The Cl interstitial (Cl_i) in Ni3Si (Pm-3m) (alternative low-energy site, Cl coordinated by 6 Ni, host Ni displaced off lattice sites, 1.15 Å from the nearest ideal Ni site) was studied in r²SCAN+rVV10 on rescaled r²SCAN geometries (remark: not checked against measurements; the small cell strains the interstitial, raising its energy), where its ΔE without ZPE vs. the lowest-energy r2SCAN site (Cl next to 6 Ni) equals 0.08 eV.

Within B3LYP-D4/C-PCM, the intermediate in the aqueous oxidation of the Si-C bond of Si(OSiH3)(OH)2-CH3 (a cluster model of a low-k organosilicate) by HO2⁻ (3 further explicit waters, etchant at 1 mol/L, multistep oxidation; at this point: adduct) is found to have a silicon–carbon separation along the bond to the leaving group of 1.876 Å.

Within HSE06//r²SCAN+rVV10, the reaction O(surface) + 2 HCl(g) → 2 Cl(surface) + H2O(g) on TiO2-terminated tetragonal SrTiO3(001), initially bare, with 5.0 O per nm² each replaced by 2 Cl (1.21 nm² slab cell) (remark: not checked against measurements; a rebuilt layer, which a real surface needn't reach) is found to have a mean differential reaction energy over the range from zero to this coverage of -1.42 eV and an average reaction energy from 2.5 per nm² to this coverage of -1.13 eV.

An O atom (bonded to 3 Ga; 2.79 Å from the defect) at interstitial H (charge -1; as H on metal; nearest metals Ga at 1.6 Å, Ga at 2.5 Å, Ga at 2.9 Å, Ga at 3.0 Å and Ga at 3.2 Å) in amorphous Ga-Zn oxide (Ga:Zn = 2:1) was studied in r2SCAN (remark: not checked against measurements; a learned potential made the glass; usually not the lowest form at this charge; without the cell's charged background, about 0.2 eV higher per unit of positive charge; with the core hole its sign may differ), where its initial-state O 1s core-level shift (CLS) from the mean O binding energy in the defect-free film equals 0.74 eV and its O 1s BE shift (initial state only, same atom, defective minus pristine) equals -0.08 eV.

the addition channel of the gas-phase RuOF4 + HI reaction leading to Ru(OH)F4I was studied in ωB97X-D3(BJ) (remark: spin-contaminated), where its 298 K reaction entropy at 1 bar equals -111.5 J/(mol K) and its ZPE contribution to the enthalpy of reaction equals 11.5 kJ/mol.

Within detailed balance with unit sticking on r²SCAN+rVV10//rev-vdW-DF2, Rh(100) with adsorbed cyclo-C(CH2)CHCHCHCH (remark: the same calculation in rev-vdW-DF2 missed its lab check on binding energies) is found to have a log10(k_des/s⁻¹) at 200 °C of -30.0, a log10(k_des/s⁻¹) at 300 °C of -21.5 and a log10(k_des/s⁻¹) at 400 °C of -15.6.

Within HSE06, a vacancy of O next to interstitial H in HfZrO4 (Pc) (on the O site with 1 Hf + 2 Zr neighbours at a mean 2.11 Å, net spin 0 μB at charge -1 and 1 μB at charge -2, in a metastable form at charge -1) (remark: the host also self-traps holes; such values missed their lab check) is found to have a photoluminescence linewidth at 0 K for recombination of a valence-band hole with the defect in charge state -2 of 0.48 eV.

Within r²SCAN+rVV10//rev-vdW-DF2, the dissociation of SiClN(C(CH3)(NCH3))(CH3)* into Me-amd* and SiCl* on Co/Si-terminated CoSi2(110) (Me-amd: N,N'-dimethylacetamidinate) (remark: not checked against measurements) is found to have a ΔEr (each adsorbed species calculated separately) of -0.72 eV.